| Formula | Case | Functional | Remark | Energy required to desorb the volatile reaction product [eV] |
|---|---|---|---|---|
| amorphous SiO$_2$ with a surface OH density of 4.1 nm⁻² | etch step (*O)SiF3 + HCOOH(g) → *OH + SiF3(OCHO)(g) (HCOOH breaking the last Si-O back bond; once the site has reacted with 2 HF), initial d(Si-F) = 1.56, 1.57, 1.57 Å and d(Si-O) = 1.60 Å at the reacting Si, 1.60 Å bond broken, cell area 1.45 nm² | r2SCAN+rVV10 | not checked against measurements; a better way to the gas may need less; one patch of a glass that a learned potential made; one site of one small amorphous model; the surface is metastable, as it has a lower form | 0.45 |